1. β-Si3N4, B_Si-V_N, defect charge +2, Cs point symmetry: PBEsol at r²SCAN's lattice mean B–N distance (defect B to 3 N neighbours) 1.485 angstrom